{"formula": "bare CoSi2(111), ending in a Si-Co-Si trilayer", "case": "surface Co atom (bonded to 7 Si, and to Si of the adsorbate; 0.4 Å below the adsorbate-free surface's top heavy atom) beside reacted Si2Cl6 (split into Cl5Si2 (on Co) and Cl (on Co and Si)), coverage 0.91 per nm²", "xc": "r2SCAN ΔSCF on r2SCAN+rVV10 geometries", "remark": "its lab check passed, but had no case like this; its calibration, in a metal, may not carry over; other products may be lower", "Co 2p3/2 core-electron binding energy (CEBE) from E_F on a scale anchored to one measured line [eV]": 778.69}